DFT results

## cubic Zr3Ni3Sb4 [I-43d, #220], at a pressure of 7.5 GPa
GGA-PBEsol results
lowest zone-centre optic mode frequency (negative when imaginary): 94.91 1/cm

## Pb3Si [P63mc]
GGA-PBE results
atomic volume: 37.1 Å³/atom

## monoclinic In2NAs [Pm, #6]
PET-OMat-S (machine-learned potential) results
atomic volume: 22.2 Å³/atom

## orthorhombic HPbOCl [Pnma, #62], under +6.75% shear between [001] and [010]
rev-vdW-DF2 results
hole effective mass m_h* harmonically averaged over directions: 1.496 m_0
total energy per atom referenced to zero strain: 1.669 meV/atom
shearing stress: 0.506 GPa

## trigonal Bi2Sb4Te9 [P-3m1, #164], -1.5% (0001) biaxial strain
r²SCAN+D3(BJ) results
a-axis lattice constant: 4.250 Å
c-axis length: 31.64 Å
D_calc: 6.888 g/cm^3
average distance from each atom to its closest neighbor: 3.040 Å
min. Te–1NN distance: 2.990 Å
distance from Te to its farthest first-shell neighbor: 3.229 Å

## monoclinic ordered Y3Sc0.5Ga0.5N4 [C2/m, #12]
PET-OMAD-S (machine-learned potential) results
lowest zone-centre optic mode frequency (negative when imaginary): -57.99 1/cm

## ScSn2NbO6 [P4/mmm]
GGA-PBEsol results
E_form: -2.22 eV/atom

## HfMoC [P3m1]
GGA-PBEsol results
mean density of states in a window of roughly ±0.2 eV centred on E_F: 0.666 states/eV per atom
average v_F: 2.135 10⁵ m/s